{"formula": "FePt3", "sg": "I4/mmm", "xc": "r2SCAN meta-GGA", "FM stabilisation energy with both spin configurations on a common structure [meV per magnetic atom]": 93.7, "Δ(E_↑↓ − E_↑↑) per 1% increase in cell volume [meV per magnetic atom]": 1.40, "relative volume excess of the ferromagnetic state over the antiparallel spin state [%]": 0.16, "ratio of local moment magnitudes in the ferromagnetic state to those in the antiferromagnetic state": 1.24}